We ran r2SCAN on tetragonal MgAs<sub>2</sub>O<sub>6</sub> (space group No. 136) and found that its bulk modulus is 208 GPa.